* clean InAs (110) facet, reaction AsH2C(CH3)3(g) → AsHC(CH3)3* + H* (dissociative adsorption; AsHC(CH3)3 goes to the In atom and H to the As atom) at two bonded surface atoms (bare In and bare As), 1.57 nm² slab cell: r2SCAN+rVV10 (remark: not checked against measurements) precursor-state adsorption energy before reaction (negative = bound) -0.94 eV, reaction energy relative to the separated reactants -0.79 eV
* reaction CH3* → CH2* + H* on Si-terminated NiSi2(111) precovered with 3.5 CH3 per nm², simulation cell of 1.15 nm² in the surface plane: harmonic transition-state theory on RPBE//rev-vdW-DF2 log10(kf/s⁻¹) at 200 °C -5.7, log10(kf/s⁻¹) at 300 °C -2.5, log10(kf/s⁻¹) at 400 °C -0.3, log10 of the site-normalized backward rate constant in s⁻¹ at unit coverages, 300 °C 5.8
* uncovered (110) face of tungsten, Si atom (bonded to 4 W of the surface) of reacted SiH2 (split into Si (on W) and 2 × H (on W)), surface coverage 0.88 nm⁻²: r2SCAN+rVV10 (remark: other products may be lower) shortest Si(adsorbate)–W(surface) bond length 2.43 Å, max. Si-W bond length (adsorbate-substrate) 2.91 Å, vertical distance above the highest heavy atom of the adsorbate-free surface 1.8 Å
* α-quartz SiO2(10-10) with 7.6 vicinal silanols per nm², after adsorbing 6.1 HCl per nm², lateral cell area of 1.31 nm²: RPBE//r2SCAN+rVV10 change in the vacuum level from the unmodified surface, with potentials aligned deep in the slab 0.76 eV
* gaseous WF(NH2), name: amidofluorotungsten: binary-encounter-Bethe (BEB) theory on G0W0 levels//ωB97X-D3(BJ) (remark: not checked against measurements; a ground state's spin is unsure) electron-impact ionisation rate coefficient for Maxwellian electrons at kT = 2 eV 1.1e-15 m³/s, electron-impact ionisation rate coefficient for Maxwellian electrons at kT = 3 eV 5.3e-15 m³/s, electron-impact ionisation rate coefficient for Maxwellian electrons at kT = 5 eV 2.3e-14 m³/s, electron-impact ionisation rate coefficient for Maxwellian electrons at kT = 10 eV 9e-14 m³/s
* gas-phase ion-pair formation e⁻ + Sn(NMe2)2 → Sn(NMe2)⁻ + NMe2⁺ (rearranged) + e⁻: r2SCAN-D4//ωB97X-D3(BJ) (remark: not checked against measurements) thermochemical threshold at 0 K 7.58 eV
* uncovered (110) face of molybdenum, band of the bend of SiH bonded to four Mo (the higher in wavenumber of 2 such; one mode per cell) at the reacting site before the step SiH2* → SiH* + H* (earlier: SiH4 dissociates at its bond to H, then the fragment gives H to the face), lateral cell size 1.1 nm²: DFT-PBEsol (remark: not checked against measurements) per-cell infrared absorption intensity for light polarized normal to the surface 2.5 km/mol
* monolayer MoTe2 with an adsorbed Ru_5 cluster, most stable configuration found, no reaction with the surface: DFT-PBEsol (remark: the same calculation in r2SCAN+rVV10 missed its lab check; an atom lies within the surface; includes the cost of raising sunken adatoms to the surface; rests on an intact structure that is metastable against reacting with the surface) cluster binding energy per atom vs. separated adatoms on the surface (positive = bound) -0.10 eV, energy required to detach a single atom from the cluster onto the bare surface as an isolated adatom 0.14 eV
* clean AlN(10-10) surface, surface Al atom (bonded to H and 3 N; 0.1 Å above the adsorbate-free surface's top heavy atom; one of 2 alike) beside reacted trisilylamine (split into H7NSi3 (on N) and 2 × H (on Al)), surface coverage 1.08 nm⁻²: HSE06 ΔSCF on r2SCAN+rVV10 geometries (remark: its lab check passed, but had no case like this; other products may be lower) Al 2p3/2 relative binding energy (substrate line set to zero) 0.39 eV
* a Ge dangling bond (backed by two Ge and one Si) near the interface of SiO2 on relaxed Si0.25Ge0.75(001), 0.5 Å into the Si0.25Ge0.75 from interface 2, total charge 0, reaction: Ge• + HF → Ge-F + H: r2SCAN+rVV10 + transition-state theory with a kT/h prefactor (remark: one path at one site in one model; the released atom ends up bonded, not free; not checked against measurements) common logarithm of the forward rate coefficient in s⁻¹, with zero-point correction, at 125 °C -1.4, common logarithm of the forward rate coefficient in s⁻¹, with zero-point correction, at 400 °C 4.7, log10 k_−1 (k_−1 in s⁻¹, reverse step, ZPE-corrected) at 125 °C -4.5, log10 k_−1 (k_−1 in s⁻¹, reverse step, ZPE-corrected) at 400 °C 2.9
* Si vacancy near the interface in a HfO2/SiO2/Si0.75Ge0.25(001) stack, Si0.75Ge0.25 strained to Si, in Si0.75Ge0.25, 1.6 Å off interface 4, lower face (001) of Si0.75Ge0.25 against SiO2, bonded to 4 Si: hybrid DFT (HSE06) (remark: one site in one model; one charge is only metastable; includes a wider rearrangement of the stack; this method missed its lab check) Fermi level position above the Si0.75Ge0.25 VBM where the stable charge state changes between -1 and -2 0.93 eV, trap depth below the Si0.75Ge0.25 conduction band edge, -1/-2 transition -0.02 eV, E(-1/-2) − EV, with EV of amorphous HfO2 4.43 eV, trap depth below the conduction band of amorphous HfO2, -1/-2 transition 1.13 eV, E(-1/-2) − EV, with EV of amorphous SiO2 5.00 eV, trap depth below the conduction band of amorphous SiO2, -1/-2 transition 2.48 eV
* Si(100)-(2×1):H,NH2 (one of each per dimer, NH2 at the same end of every dimer in a row), band of the antisymmetric Hf-N stretch of N bonded to two C and Hf (mixed with the rock of CH3 bonded to C; rock of CH3 bonded to N; one mode per cell) at the reacting site after the step N-H* + Hf(NEtMe)4 → N-Hf(NEtMe)3* + HNEtMe, lateral cell size 1.2 nm²: rev-vdW-DF2 (remark: not checked against measurements; the product may have lower forms) per-cell infrared absorption intensity for light polarized normal to the surface 3.8 km/mol
* gas-phase reaction CH2CCHCHCHCCH → CHCCHCCHCCH + H2: CCSD(T)//PBE0-D3(BJ) (remark: not checked against measurements) enthalpy of reaction at 298 K 199.9 kJ mol⁻¹
* near-interface O vacancy in the La-doped HfO2/SiO2/Si(001) gate stack, 1.0 Å into the amorphous HfO2 from interface 2, the first interface of SiO2 with HfO2, total charge 0, reaction: the O vacancy + H2 → 2 H on its cations: RPBE (remark: one path at one site in one model; not checked against measurements) activation energy of the forward reaction 0.48 eV, back-reaction barrier, Eb,rev 1.00 eV, energy difference between final and initial states, E_f − Ei -0.52 eV
* BN (F-43m), Sc-on-B substitution (ScB), charge 0, atom: B with 4 N at 1.53 to 1.57 Å, 5.1 Å from the defect: r2SCAN ΔSCF (remark: such values missed their lab check, which had only other elements) B 1s core-level shift relative to the perfect crystal -0.11 eV, B 1s BE shift due to initial-state effects, relative to the perfect lattice -0.12 eV, core-hole screening component of the boron 1s XPS chemical shift vs. the defect-free crystal 0.01 eV
* gaseous LaPhCl, name: chloro(phenyl)lanthanum: ωB97M-V//ωB97X-D3(BJ) (remark: not checked against measurements) AIE 5.21 eV
* RuAl (Pm-3m), In diffusing by the vacancy mechanism, on the Al sublattice, in a pair with one Al vacancy: optB86b-vdW on r2SCAN geometries (remark: not checked against measurements; a structure wasn't relaxed in its final electronic state; the vacancy wasn't relaxed in its final electronic state; in the lowest pair an atom of Ru has filled the Al vacancy and left its own site empty) solute–vacancy binding energy (positive = attractive) 0.44 eV
* Cu self-diffusion along the coincidence interface of Cu(111) with Ti-terminated TiN(111), near-coincidence 4:3 cell, rotated through 30°, TiN layer under -2.4% and -2.4% in-plane strain: DFT (r2SCAN) (remark: this method missed its lab check; an idealized interface) activation energy Q for diffusion parallel to [-101], incl. any defect formation 1.44 eV, activation energy Q for diffusion parallel to [1-21], incl. any defect formation 1.44 eV, activation energy in the easiest direction minus the bulk value -0.52 eV
* monoclinic HfO2 (P2_1/c), Ca-on-Hf substitution complexed with a S-on-O substitution (CaHf–SO), lowest-energy structure taken separately for each charge: hybrid DFT (HSE06) (remark: its two charges lie on unlike sites or axes; not checked against measurements) defect level E(+2/0) − Ev, hydrostatic strain with ΔV/V₀ = -1.5% 1.961 eV, defect level E(+2/0) − Ev, hydrostatic strain with ΔV/V₀ = +1.5% 1.955 eV, CTL (+2/0) referenced to the valence band edge, -2% in-plane biaxial strain on (001) 1.967 eV, CTL (+2/0) referenced to the valence band edge, +2% in-plane biaxial strain on (001) 1.970 eV, CTL (+2/0) referenced to the valence band edge at -1% strain, uniaxial loading along [100] 1.997 eV, CTL (+2/0) referenced to the valence band edge at +1% strain, uniaxial loading along [100] 1.901 eV
* RuF5 on Ru/Si-terminated RuSi(110) (CsCl type) with 10.3 H/nm² precoverage, simulation cell of 0.97 nm² in the surface plane: optB88-vdW//rev-vdW-DF2 (remark: the same calculation in rev-vdW-DF2 missed its lab check on clean surfaces; the layer rearranges into a higher form than its reference, and a lower one may exist; it may split as it lands; an adsorbed state may be short-lived) E_ads − E_ads(clean surface), positive if weaker -0.01 eV
* Rh (Fm-3m), cleavage through a sheet of Ta on Rh sites in the (111) plane, 4.0 Ta per nm² or 1 per 4 primitive cells of the plane, neutral cell, cut between atomic planes 2.19 Å apart: DFT (r2SCAN) (remark: r2SCAN probably overstates the clean faces' magnetism) traction at a rigid opening displacement of 0.25 Å 30.3 GPa, traction at a rigid opening displacement of 0.45 Å 36.1 GPa, traction at a rigid opening displacement of 0.49 Å 36.2 GPa, traction at a rigid opening displacement of 0.65 Å 34.6 GPa, traction at a rigid opening displacement of 0.9 Å 29.0 GPa, traction at a rigid opening displacement of 1.4 Å 16.7 GPa
* wurtzite GaN, Fe-on-Ga substitution complexed with a Li-on-Ga substitution (FeGa–LiGa), charge -1, spin 3, about Cs symmetry, nucleus: Ga with 4 N at 1.92 to 1.95 Å, 5.23 Å from the atom with the most spin: r2SCAN on HSE06 geometries (remark: a state with opposed spins is lower; not HSE06's ground state; the isotropic part lacks core polarization; in a test radical the isotropic part was over 25% off the all-electron value) isotropic hyperfine parameter a(⁶⁹Ga) -16.4 MHz, axial hyperfine coupling constant b of ⁶⁹Ga (with A∥ = a + 2b) 0.42 MHz
* clean Au(111) single-crystal surface, ordered monolayer of the phosphonic acid C12H11O3P (R-PO(OH)2 → RPO3H* + ½ H2, R = biphenyl-4-yl), coverage 3.92 molecules nm⁻², 2 per surface cell: optB88-vdW on rev-vdW-DF2 geometries (remark: not checked against measurements; without the herringbone reconstruction) monolayer formation energy per molecule from the uncoated substrate and the vapor (negative values favorable) -1.37 eV
* Al4Sb3As (P-43m), Ar interstitial defect (Ar_i), chemically ordered alloy: r2SCAN+rVV10 Q_Bader(Ar), q = 0 -0.21 e